First-principles data

| Formula | Symmetry | Case | Method | Remark | Result |
|---|---|---|---|---|---|
| Mo2ZnO4 | P-1 | neutral Mo vacancy (site 2 of 2), 42-atom cell, from the pure elements | BEEF-vdW | doubtful: it includes the strain energy of another functional's geometry | E_form 0.3 eV |
| Al4As3Sb | I212121 | Sn substituting for Sb, 1 in 4 | HSEsol | - | calculated width of the largest electronic gap close to EF 0.872 eV; calculated ε(lowest unoccupied) − ε(highest occupied) 0.000 eV; highest spin moment of any atom 0.200 Bohr magnetons |
| ScZrRuCo | P4mm | - | DFT (PBEsol) | - | K0 158 GPa |
| BaNb4O6 | Cmmm | Ta on the Nb site (5-fold site), 1 in 12 | PBEsol+DMFT | - | largest screened d-shell local moment in the paramagnetic phase 0.161 Bohr magnetons; maximum instantaneous local moment of a d shell 1.546 Bohr magnetons |